DFT results

At the PBE+D3(BJ) level, monoclinic CrBr2 (#12) (remark: not the ground state) shows a largest atomic spin magnetic moment of 3.478 μ_B.
At the HSE06@PBE level, trigonal K2TeO3 (#147) shows a calculated bandgap of 4.74 eV.
At the PBE level, the V_O× defect (3-fold site) in tetragonal Zr3GeO8 (#121) (relative to the pure elements, supercell of 24 atoms) shows a defect formation enthalpy ΔHf of 5.90 eV.
According to PBE, Mn3Zn2Al (P4/mmm) has an average DOS within approximately ±0.2 eV of the Fermi level of 0.717 states/eV per atom, a spin polarization P close to the Fermi level of -48.68 %, a largest atomic spin magnetic moment of 3.021 μ_B, a Hill shear modulus of 60.93 GPa, a modulus of elasticity (Hill average) of 155.2 GPa and an elastic stiffness c11 of 205.8 GPa.
At the PBEsol level, the V_Mn× defect in trigonal SrMn2P2 (#164) (relative to the pure elements, supercell of 30 atoms) shows a defect formation enthalpy ΔHf of 1.54 eV.
At the PBEsol+D3(BJ) level, tetragonal K2AlInTe4 (#121) shows a formation energy of -0.72 eV/atom.
According to SevenNet-l3i5+D3(BJ) (machine-learned potential), RhTaO4 (I41md) has a formation energy of -1.94 eV/atom.
At the PBEsol level, Co substituting for Ni in CuAl2-type Ta2Ni (I4/mcm) (1 in 8) shows a lattice parameter a of 6.148 angstrom, a c-axis lattice parameter of 4.825 angstrom, a mean dopant–neighbour distance over the 10 closest atoms of 2.561 angstrom and a lattice volume change on a per-atom basis of -0.116 %.
According to LAK, Se substituting for N (next to 3 Hf and 3 Ti) in HfTi2N3 (P-3m1) (1 in 12) has an average DOS within approximately ±0.4 eV of the Fermi level of 0.415 states/eV per atom.
According to PBE, cubic SrPb3 (#221) has a lattice parameter a of 5.055 angstrom, a density ρ of 9.115 g/cc, a mean nearest-neighbour distance of 3.575 angstrom and a mean Pb–neighbor distance (12 nearest neighbors) of 3.575 angstrom.
According to PBE, the (010) surface plane of monoclinic Bi2Sb2Se3Te3 (#8) (film thickness 8.4 Å) has a calculated minimum vertical band gap of 1.183 eV.
According to PBE, rhombohedral Al2NP (#160) has a lattice parameter a of 3.486 angstrom, a c-axis lattice parameter of 17.50 angstrom, a density ρ of 2.676 g/cc, a mean nearest-neighbour distance of 2.044 angstrom and a shortest interatomic distance d_min of 1.917 angstrom.
According to PBEsol, the As_Ge defect (next to 3 Si and 1 Sn) in rhombohedral SnSi5C4Ge2 (#146) (on 1 of 4 sublattice sites) has an energy of substitution of -0.29 eV.
At the HSEsol level, the (010) surface plane of orthorhombic ScGaAlN3 (#44) (film thickness 6.6 Å) shows a calculated bandgap of 3.03 eV.
At the SCAN level, the (001) surface plane of orthorhombic WMo2Si6 (#21) (film thickness 6.6 Å) shows a WF of 4.27 eV.
According to r2SCAN+D3(BJ), the P_Se defect in hexagonal WSeTe (#186) (on 1 of 8 sublattice sites) has a lattice parameter a of 3.422 angstrom, a c-axis lattice parameter of 13.35 angstrom, a mean dopant–neighbour distance over the 3 closest atoms of 2.396 angstrom and a lattice volume change on a per-atom basis of -1.112 %.
According to MACE-MPA-0 (machine-learned potential), monoclinic B12GeC2 (#8) has a Hill shear modulus of 129.9 GPa, a modulus of elasticity (Hill average) of 321.1 GPa, a highest Γ-point phonon frequency of the simulation cell of 1223 cm⁻¹, a νH of 0.236, a vL (polycrystal) of 10.94 km/s and an aggregate shear-wave velocity VS of 6.432 km/s.
When TiO2 (rutile, P42/mnm) is measured, the mean surface energy is 2.2 J/m² (anhydrous surface). According to SevenNet-0 (machine-learned potential), the (001) surface plane of rutile TiO2 (film thickness 5.9 Å) has a specific surface energy of 0.83 J m⁻².
According to HSE03, the (100) surface plane of α-cristobalite-like CO2 (film thickness 10.2 Å) has an ionization energy of 10.61 eV.
According to PW91, cubic Sr2TiSnO6 (#225) has a calculated bandgap of 3.08 eV.
According to LDA, the (010) surface plane of monoclinic Sn2Sb2Se5 (#8) (film thickness 5.9 Å) has an ionization energy of 5.06 eV.
According to r2SCAN, the (11-20) surface of LiNbO2 (P63/mmc) (5.8 Å film) has an ionization energy of 2.74 eV.
At the PET-OMAD-S (machine-learned potential) level, monoclinic KNa3Ag8S6 (#8) shows a volume of 20.2 Å^3/atom.
At the PBEsol level, the Ga_W defect in hexagonal WN (#186) (on 1 of 18 sublattice sites) shows a lattice parameter a of 2.907 angstrom, a c-axis lattice parameter of 6.338 angstrom, a mean dopant–neighbour distance over the 4 closest atoms of 2.060 angstrom and a lattice volume change on a per-atom basis of 0.418 %.